Calculated properties

Q: What does r2SCAN molecular dynamics give for the recoil ejection of MoS from the surface of initially bare Mo(110), then modified (added S: 4.8 per nm²) (kick along the outward normal to the group MoS as a whole with ligands that it shared with its neighbours, which has 10 Mo-Mo, 1 Mo-S and 2 S-Mo bonds to the surface and whose Mo lies 1.74 Å below the highest atom, 0.84 nm² cell at 0 K, one trajectory after a recoil of 11.47 eV)?
A: The force pulling the MoS back (at 13.99 fs) is 4.48 eV/Å, the force pulling the MoS back (at 27.81 fs) is 3.68 eV/Å, the force pulling the MoS back (at 42.6 fs) is 3.14 eV/Å, the force pulling the MoS back (at 59.45 fs) is 2.47 eV/Å, the force pulling the MoS back (at 79.73 fs) is 2.29 eV/Å and the force pulling the MoS back (at 105.84 fs) is 1.92 eV/Å.